Crystal	Space group	System	Method	Remark	Surface energy γ [J m⁻²]
Pb4SSe3 (110) surface	#123	15.1 Å film	GGA-PBE	doubtful: it includes the strain energy of another functional's geometry	0.2
PtCu3 (010) surface	#12	5.4 Å film	GGA-PBEsol	-	2.1